Calculations on Mo5Si3 [I4/mcm] (0.2 at.% excess Si) with r2SCAN + dilute-defect thermodynamics (remark: this method missed its lab check on diffusion in compounds) yield a c-axis effective activation energy for diffusion mediated by Mo vacancies at 300 °C, E_f + Em of 2.60 eV, a c-axis effective activation energy for diffusion mediated by Si vacancies at 300 °C, E_f + Em of 3.57 eV, a Q_eff ∥ c (300 °C, Mo antisite-vacancy pair, formation + migration) of 9.07 eV, a Q_eff ∥ c (300 °C, Si antisite-vacancy pair, formation + migration) of 3.23 eV, a Q_eff (Mo interstitial, ∥ c, 300 °C), formation plus migration of 7.71 eV and a Q_eff (Si interstitial, ∥ c, 300 °C), formation plus migration of 4.11 eV.
With RPBE + dilute-defect thermodynamics, we obtain for Al8Mo3 [C2/m] (0.2 at.% excess Mo, cell with β = 101°) (remark: the same calculation in r2SCAN missed its lab check on diffusion in compounds; a lower path may exist) an apparent activation energy for a-axis diffusion by the Mo vacancy mechanism at 300 °C, vacancy formation plus migration of 6.82 eV, an effective activation energy for diffusion along a via the Al antisite-vacancy pair at 300 °C (formation + migration) of 11.07 eV, an effective activation energy for diffusion along a via the Mo antisite-vacancy pair at 300 °C (formation + migration) of 2.63 eV, a Q2V,eff (∥ a, 300 °C), E_f,2V + Em,2V of 6.99 eV and a total effective diffusion barrier (formation + migration) for Mo_i along [100] at 300 °C of 4.68 eV.